Task: estimate the DFT-PBE result for tetragonal NbVO₄ in #115 (remark: doubtful).
Answer: largest spin moment on one atom 1.729 μB

Q: What does PBE+U give for tetragonal Au₄Co₉Eu in #140?
A: The formation energy is 0.1 eV per atom.

Task: estimate the PW91 result for cubic perovskite ZrMgO₃ (remark: doubtful).
Answer: hole mass (harmonic mean over directions) 1.607 m_e

Q: What does DFT (LDA) give for monoclinic Sn₄S₂SeTe in #6 (-0.5% biaxial strain in the (100) plane)?
A: The hole mass (harmonic mean over directions) is 0.567 m_e.